First-principles data

Task: estimate the r2SCAN meta-GGA result for Al5H4La4Si3 [P1].
Answer: total magnetic moment per atom 0.00 μ_B/atom

Task: estimate the r2SCAN meta-GGA result for scandium zirconate (Sc4Zr3O12) [R3].
Answer: total magnetic moment per atom 0.00 μ_B/atom

Q: What does r2SCAN+rVV10 give for Br3Gd4N3 [C2/m]?
A: The total magnetic moment per atom is 2.80 μ_B/atom.

Task: estimate the r2SCAN meta-GGA result for copper manganite (CuMn2O4) [Imma].
Answer: total magnetic moment per atom 0.43 μ_B/atom

Q: What does r2SCAN meta-GGA give for SmTlPb2 [Cmcm] (remark: 4f moments left out)?
A: The total magnetic moment per atom is 0.00 μ_B/atom.

Task: estimate the r2SCAN+U+rVV10 result for FeO(OH)·H2O [P21].
Answer: total magnetic moment per atom 0.00 μ_B/atom

Q: What does r2SCAN meta-GGA give for AgTe3 [C2]?
A: The total magnetic moment per atom is 0.00 μ_B/atom.

Q: What does r2SCAN+rVV10 give for CaSiO2(OH)2 [Cc]?
A: The total magnetic moment per atom is 0.00 μ_B/atom.